DFT results

one S atom on free-standing graphene with a 21.8° tilt boundary of pentagons and heptagons; r2SCAN+rVV10 (remark: r2SCAN+rVV10 missed the one such barrier measured; bonds of the sheet break open; a lower site may be missing; the atom probably desorbs more easily than it passes); ΔE‡ for passage through the sheet (from the landing site): 5.26 eV
1H-MoTe2 monolayer, free-standing, with one top-side Te point vacancy and one Hf atom; rev-vdW-DF2 on r2SCAN+rVV10 geometries (remark: not checked against measurements; assumes that the spin changes freely; leaving the opening costs more); energy barrier for penetration through the sheet from above, measured from the landing site: 2.47 eV; through-sheet diffusion barrier from below, starting at the landing site: 2.39 eV
one B atom on free-standing monolayer 1H-MoS2 with two S vacancies, one in each face and as close as they can be; HSE06-D3(BJ) on r2SCAN+rVV10 geometries (remark: r2SCAN+rVV10 missed the one such barrier measured; bonds of the sheet break open; only between two bound sites, not for getting free; leaving the opening costs more; partly strain, at r2SCAN+rVV10's lattice constant); ΔE‡ for passage through the sheet (from the landing site): 0.63 eV
isolated Mn atom on substrate-free 1H-MoSe2 single layer with two side-by-side through-thickness Se divacancies; HSE06+rVV10 on r2SCAN+rVV10 geometries (remark: not checked against measurements; the path didn't fully converge; a trap on the path costs more to leave; assumes that the spin changes freely; leaving the opening costs more); Eb for penetration through the sheet, from the landing site: 0.31 eV
isolated Ca atom on substrate-free 1T-HfSe2 single layer with a cross-layer Se vacancy pair on nearest-neighbour top and bottom sites; r2SCAN+rVV10 (remark: not checked against measurements; may not be converged; the empty opening is metastable; assumes that the spin changes freely); Eb for penetration through the sheet, from the landing site: 1.64 eV
Ta on free-standing 1L h-BN with a V_B under +4% biaxial strain (tensile); HSE06+rVV10 on r2SCAN+rVV10 geometries (remark: not checked against measurements; assumes that the spin changes freely; leaving the opening costs more); Eb for penetration through the sheet, from the landing site: 0.15 eV
one Cl atom on isolated single-layer graphene with a 6-atom vacancy of one ring; r2SCAN+rVV10 (remark: r2SCAN+rVV10 missed the one such barrier measured; a lower site may be missing; the atom falls into the opening, which then holds it; a hop in from further out wasn't calculated; leaving the opening costs more); ΔE‡ for passage through the sheet (from the landing site): 0.00 eV
Pb adatom on freestanding h-BN monolayer with one missing hexagonal ring (six atoms); r2SCAN+rVV10 (remark: not checked against measurements; leaving the opening costs more); Eb for penetration through the sheet, from the landing site: 0.03 eV
single Re atom on free-standing monolayer 1H-MoSe2 with one Se of the top layer substituted by O; r2SCAN+rVV10 (remark: not checked against measurements; a trap on the path costs more to leave; leaving the opening costs more); energy barrier for penetration through the sheet from above, measured from the landing site: 0.23 eV; through-sheet diffusion barrier from below, starting at the landing site: 1.78 eV
isolated Pb atom on substrate-free 1T-PtSe2 single layer with a cross-layer Se vacancy pair on nearest-neighbour top and bottom sites; HSE06+rVV10 on r2SCAN+rVV10 geometries (remark: not checked against measurements; leaving the opening costs more); Eb for penetration through the sheet, from the landing site: 1.28 eV
isolated Sc atom on substrate-free 1H-WSe2 single layer with two side-by-side through-thickness Se divacancies; rev-vdW-DF2 on r2SCAN+rVV10 geometries (remark: not checked against measurements; leaving the opening costs more); Eb for penetration through the sheet, from the landing site: 1.13 eV; through-plane migration barrier across the sheet from the deepest site: 1.23 eV
one C atom on free-standing graphene with a trivacancy; r2SCAN+rVV10 (remark: r2SCAN+rVV10 missed the one such barrier measured; the atom falls into the opening, which then holds it; a hop in from further out wasn't calculated; leaving the opening costs more; changing places with one of the sheet's atoms may be far easier); ΔE‡ for passage through the sheet (from the landing site): 0.00 eV